DFT results

| Formula | Symmetry | System | Functional | Result |
|---|---|---|---|---|
| CdHgS2 | R3m, #160 | - | PBEsol | softest optical mode frequency at q = 0 (negative if unstable) 22.71 cm-1 |
| K3GeSe3 | C2/m, #12 | -2.4% (010) biaxial strain | r2SCAN | V/N 30.7 A^3/atom |
| Be2ZnCdSe4 | Pc, #7 | - | r2SCAN | calculated band gap Eg 2.74 eV |
| TiTaMo2 | F-43m, #216 | - | rVV10 | enthalpy of formation -0.06 eV atom⁻¹ |
| NbMo2Al | Ama2, #40 | - | PBEsol | softest optical mode frequency at q = 0 (negative if unstable) 152.4 cm-1; electron-phonon coupling strength λ 0.651; electron mean free path λ (300 K) 2.269 nm |
| ScSnIO6 | P312, #149 | - | r2SCAN | enthalpy of formation -1.50 eV atom⁻¹ |
| In2Al2As3Bi | Pmm2, #25 | - | r2SCAN | V/N 27.7 A^3/atom |
| Ca3NiAl3Si2 | P-62m | - | PBEsol | V/N 19.1 A^3/atom |